With rev-vdW-DF2, we obtain for Ir(C2H4) adsorbed on Si-terminated IrSi(011) (axes b < a < c) a minimum adsorbate–surface Ir–Si distance of 2.29 Å, a nearest-neighbour distance from adsorbate Ir to surface Ir of 2.65 Å, a maximum Ir-C bond length within the adsorbate of 2.16 Å, an internal C-H bond length of the adsorbate of 1.09 Å and a d_C–C of the adsorbed species of 1.42 Å.